Simulation summary

LAK on r2SCAN geometries run on amorphous In-Ga-Zn-O (In:Ga:Zn = 3:1:1), O atom (bonded to 1 In and 2 Ga; 3.93 Å from the defect) at an O vacancy (charge +2; the missing O was bonded to 2 In and 1 Ga; nearest metals Ga at 2.1 Å, In at 2.2 Å, In at 2.3 Å, In at 3.1 Å and Zn at 3.4 Å) (remark: such values missed their lab check; a learned potential made the glass) finished: oxygen-17 quadrupolar coupling C_Q = 4.25 MHz
HSE06 run on α-aluminium oxide, C_O-Zn_Al associate, charge 0, spin 1/2, about C1 symmetry, nucleus: O with 4 Al at 1.83 to 1.98 Å, 2.5 Å from the atom with the most spin (remark: this charge is never the stable one) finished: PAW-sphere p spin population of the atom = 0.043 electrons
LAK on r2SCAN geometries run on a-InGaZnO4 (cooling rate 3 K/ps), O atom (bonded to 3 In; 3.28 Å from the defect) at an O vacancy holding one H (charge -1; as H on metal; the missing O was bonded to 1 In, 1 Ga and 1 Zn; nearest metals Ga at 1.6 Å, In at 1.9 Å, Zn at 1.9 Å, Ga at 3.2 Å and In at 3.5 Å) (remark: such values missed their lab check; a learned potential made the glass; metals trap two of the electrons, and in HSE06 such forms are almost never as stable as charge +1; includes a lasting rearrangement of the glass) finished: oxygen-17 quadrupolar coupling C_Q = 4.14 MHz
r2SCAN+rVV10//rev-vdW-DF2 run on AlH3(N(CH3)3) adsorbed on Mo(110) precovered with 8.0 Cl per nm², 1.12 nm² cell (remark: the same calculation in rev-vdW-DF2 missed its lab check on clean surfaces; the layer rearranges into a higher form than its reference, and a lower one may exist; it may split as it lands; an adsorbed state may be short-lived) finished: shift in adsorption energy vs. the clean surface (positive if weaker) = 1.98 eV
ωB97M-V/C-PCM//B3LYP-D4 run on the aqueous cleavage of the Si-N bond of SiF3-NHCH3 (a cluster model of SiCN) by H3PO4, 3 further explicit waters, etchant at 1 mol/L, associative path (remark: this method missed its lab check) finished: ΔG of the reactant complex vs. separated reactants (25 °C) = 32.0 kJ/mol, Gibbs free energy at 25 °C of adduct intermediate Int1 referenced to the infinitely separated reactants = 11.9 kJ/mol, Gibbs energy ΔG at 25 °C of transition state 2 (2 hydrogen transfers) referenced to infinitely separated reactants = 23.0 kJ/mol, Gibbs free energy of the second intermediate (adduct) relative to the separated reactants at 25 °C = -47.5 kJ/mol, G_rel of the 3rd TS (Si-O bond-forming step, T = 25 °C, zero at separated reactants) = -28.9 kJ/mol, relative Gibbs energy of intermediate 3 (adduct, 25 °C, separated reactants = 0) = -64.7 kJ/mol
RPBE//r2SCAN+rVV10 run on hydroxylated bixbyite Y2O3(111), with 3.1 bridging OH per nm², etch step *Y + *OH + HCl(g) + H2O(g) → *Y-Cl + H2O(g) + H2O(g) (HCl turning OH into H2O, with H2O as the proton's relay), in-plane supercell area: 1.94 nm2 (remark: not checked against measurements; a barrierless path may exist; a lower path may exist; the barrier may be largely the molecule's release from another site) finished: energy barrier from the adsorbed state = 0.17 eV, relative energy of the transition state, with the separated reactants as zero = -0.06 eV, transition-state energy relative to the adsorbed products = 1.58 eV, overall barrier including desorption (largest rise from any state to a later one) = 0.70 eV
HSE06 run on diamond cubic elemental silicon, Al_Si-Zn_Si associate, most stable geometry for each charge state finished: acceptor ionization energy (0/-1) = 0.20 eV, pressure derivative of the (0/-1) level position above the valence-band maximum = -6 meV/GPa, d[EC − ε(0/-1)]/dP = -12 meV/GPa
PBEsol on HSE06 geometries run on beta-gallia (C2/m), Li_Ga-N_O associate, charge +2, spin 1/2, on the Ga site with 4 O at a mean 1.84 Å and the O site with 3 Ga at a mean 1.87 Å, about C1 symmetry, nucleus: N with 2 O at 1.33 to 1.34 Å, 1 Ga at 2.06 Å and 1 Li at 2.15 Å, part of the defect and with the most spin finished: ¹⁴N isotropic hyperfine coupling constant = 26.8 MHz, ¹⁴N dipolar HFCC A_dip (A∥ = A_iso + 2A_dip) = 29.9 MHz, quadrupolar coupling constant CQ for nitrogen-14 = 4.38 MHz, integrated spin magnetization in the atom's Voronoi volume = 0.498 electrons
PBE0-D3(BJ)//ωB97X-D3(BJ) run on ligand-exchange pathway from TaH3Br2 + BH3 to TaH4Br + BH2Br in the gas phase (remark: not checked against measurements) finished: reaction enthalpy ΔHr (298 K) = 115.0 kJ/mol
LAK on r2SCAN geometries run on amorphous In-Ga-Zn-O (In:Ga:Zn = 1:3:6), O atom (bonded to 2 Ga and 2 Zn; 2.73 Å from the defect) at an O vacancy (charge +2; the missing O was bonded to 1 Ga and 3 Zn; nearest metals Zn at 2.3 Å, Zn at 2.5 Å, Zn at 2.6 Å, Ga at 2.8 Å and Zn at 3.2 Å) (remark: such values missed their lab check; a learned potential made the glass; includes a lasting rearrangement of the glass) finished: oxygen-17 quadrupolar coupling C_Q = 3.61 MHz
HSE06 run on near-interface V_O–Cl defect in the o-HfO2(100)/a-SiO2 stack, 0.3 Å deep in the o-phase HfO2, relative to interface 1 (remark: one site in one model; the passivant doesn't stay bonded at the defect; its depth differs with its charge; not checked against measurements) finished: binding energy (positive if bound) relative to a free Cl atom (Fermi level at the VBM of orthorhombic HfO2) = 2.34 eV
HISS run on argutite (germanium oxide), Ta_Ge, M_tot = 0 μ_B at q = +1, M_tot = 1 μ_B at q = 0 (remark: such values missed their lab check) finished: luminescence band width at 0 K for capture of a hole by the defect with charge 0 = 0.59 eV